Simulation summary

Task: estimate the r2SCAN result for Sr3Mg2Au4 (C2/m, No. 12).
Answer: plasma frequency 3.95 eV, rms Fermi velocity 5.58 ×10⁵ m/s, resistivity times mean free path 19.1 ×10⁻¹⁶ Ω m², lowest plasma frequency 3.39 eV, highest plasma frequency 4.36 eV and resistivity times mean free path along best axis 16.4 ×10⁻¹⁶ Ω m²

Q: What does r2SCAN give for ScTi2Ir3 (P4/mmm, No. 123)?
A: The plasma frequency is 3.87 eV, the rms Fermi velocity is 3.59 ×10⁵ m/s, the resistivity times mean free path is 13.6 ×10⁻¹⁶ Ω m², the lowest plasma frequency is 3.46 eV, the highest plasma frequency is 4.59 eV and the resistivity times mean free path along best axis is 9.56 ×10⁻¹⁶ Ω m².

Task: estimate the r2SCAN result for ordered Ta1.5Nb0.5InC (P3m1, No. 156).
Answer: plasma frequency 4.41 eV, rms Fermi velocity 5.36 ×10⁵ m/s, resistivity times mean free path 14.9 ×10⁻¹⁶ Ω m², lowest plasma frequency 3.03 eV, highest plasma frequency 4.96 eV and resistivity times mean free path along best axis 12.2 ×10⁻¹⁶ Ω m²

Task: estimate the r2SCAN result for Rh5CuZn4 (P4/mmm, No. 123).
Answer: plasma frequency 6.08 eV, rms Fermi velocity 4.88 ×10⁵ m/s, resistivity times mean free path 7.70 ×10⁻¹⁶ Ω m², lowest plasma frequency 5.02 eV, highest plasma frequency 6.54 eV and resistivity times mean free path along best axis 6.51 ×10⁻¹⁶ Ω m²

Task: estimate the r2SCAN result for V2Ni13 (P-1, No. 2).
Answer: plasma frequency 2.71 eV, rms Fermi velocity 1.75 ×10⁵ m/s, resistivity times mean free path 13.8 ×10⁻¹⁶ Ω m², lowest plasma frequency 2.48 eV, highest plasma frequency 2.89 eV and resistivity times mean free path along best axis 12.6 ×10⁻¹⁶ Ω m²

Q: What does r2SCAN+rVV10 give for Sr2IrGa (R3m, No. 160)?
A: The plasma frequency is 3.36 eV, the rms Fermi velocity is 4.86 ×10⁵ m/s, the resistivity times mean free path is 22.3 ×10⁻¹⁶ Ω m², the lowest plasma frequency is 2.77 eV, the highest plasma frequency is 3.62 eV and the resistivity times mean free path along best axis is 20.3 ×10⁻¹⁶ Ω m².

Q: What does r2SCAN+rVV10 give for CaLa2SnO (P4/mmm, No. 123)?
A: The plasma frequency is 3.63 eV, the rms Fermi velocity is 4.09 ×10⁵ m/s, the resistivity times mean free path is 16.8 ×10⁻¹⁶ Ω m², the lowest plasma frequency is 3.59 eV, the highest plasma frequency is 3.70 eV and the resistivity times mean free path along best axis is 16.7 ×10⁻¹⁶ Ω m².

Task: estimate the r2SCAN result for Ni7Au2 (P-31m, No. 162).
Answer: plasma frequency 5.90 eV, rms Fermi velocity 3.60 ×10⁵ m/s, resistivity times mean free path 7.81 ×10⁻¹⁶ Ω m², lowest plasma frequency 5.74 eV, highest plasma frequency 5.98 eV and resistivity times mean free path along best axis 7.72 ×10⁻¹⁶ Ω m²

Task: estimate the r2SCAN+rVV10 result for AgVTe4 (C2/m, No. 12).
Answer: plasma frequency 1.68 eV, rms Fermi velocity 3.84 ×10⁵ m/s, resistivity times mean free path 76.4 ×10⁻¹⁶ Ω m², lowest plasma frequency 0.95 eV, highest plasma frequency 1.98 eV and resistivity times mean free path along best axis 55.2 ×10⁻¹⁶ Ω m²

Task: estimate the r2SCAN result for GeP3 (R-3m, No. 166).
Answer: plasma frequency 4.32 eV, rms Fermi velocity 8.05 ×10⁵ m/s, resistivity times mean free path 22.2 ×10⁻¹⁶ Ω m², lowest plasma frequency 3.84 eV, highest plasma frequency 5.16 eV and resistivity times mean free path along best axis 16.3 ×10⁻¹⁶ Ω m²

Q: What does r2SCAN give for Hf2Ti2C3 (C2/m, No. 12)?
A: The plasma frequency is 3.56 eV, the rms Fermi velocity is 4.32 ×10⁵ m/s, the resistivity times mean free path is 17.2 ×10⁻¹⁶ Ω m², the lowest plasma frequency is 2.26 eV, the highest plasma frequency is 4.55 eV and the resistivity times mean free path along best axis is 11.1 ×10⁻¹⁶ Ω m².

Q: What does r2SCAN give for NiPtZnAl (F-43m, No. 216)?
A: The plasma frequency is 7.27 eV, the rms Fermi velocity is 7.69 ×10⁵ m/s and the resistivity times mean free path is 7.44 ×10⁻¹⁶ Ω m².